{"formula": "non-crystalline In-Zn oxide of metal composition In:Zn = 1:2", "case": "O atom (bonded to 2 In and 2 Zn; 3.64 Å from the defect) at interstitial H (charge -1; as a hydroxyl; nearest metals Zn at 2.2 Å, Zn at 2.2 Å, Zn at 2.6 Å, In at 2.7 Å and In at 2.9 Å)", "xc": "HSE06 on r²SCAN geometries", "remark": "such values missed their lab check; a learned potential made the glass; it may ionize in a larger cell; metals trap two of the electrons, and in HSE06 such forms are almost never as stable as charge +1", "C_Q(¹⁷O) [MHz]": 2.94}
{"formula": "bare monoclinic-phase HfO2 (001) substrate", "case": "Si atom (in C6H15O3Si; bonded to 3 O, and to O of the surface) of reacted Si(OEt)4 (split into C6H15O3Si (on Hf and O) and C2H5O (on Hf)), adsorption density 0.95 nm⁻²", "xc": "HSE06 ΔSCF on r²SCAN+rVV10 geometries", "remark": "its lab check passed, but had no case like this; the surface is metastable, as it has a lower form; other products may be lower", "Si 2p3/2 BE (vs. E_vac of the adsorbate-free surface, one-point calibration to experiment) [eV]": 108.92}